NiZrGeAs in P4/nmm, at 2 GPa
functional: r²SCAN
density of states N(E) averaged over approximately E_F ± 0.2 eV: 0.587 states/eV per atom
spin polarization P close to the Fermi level: -57.31 %
max. atomic spin moment m_s: 0.287 μ_B

AlCuAgPt in Pmmm, orthorhombic, applied [010]–[100] shear of +2.25%
functional: DFT-LDA
density of states N(E) averaged over approximately E_F ± 0.2 eV: 0.367 states/eV per atom
Fermi velocity averaged over the Fermi surface: 7.076 10⁵ m/s
energy relative to the unstrained structure: 2.420 meV atom⁻¹
shear stress: 2.411 GPa

HgPd₂Sc₃ in P4/mmm, tetragonal
functional: GGA-PBEsol
density of states N(E) averaged over approximately E_F ± 0.2 eV: 0.756 states/eV per atom
Hill-averaged shear modulus G_H: 38.90 GPa
VRH-averaged elastic modulus E: 104.1 GPa
elastic stiffness coefficient c11: 146.0 GPa
elastic stiffness coefficient c12: 79.87 GPa
elastic stiffness coefficient c13: 93.70 GPa

Au₆La₂Si in P3̄m1, trigonal
functional: HSE
density of states N(E) averaged over approximately E_F ± 0.2 eV: 0.393 states/eV per atom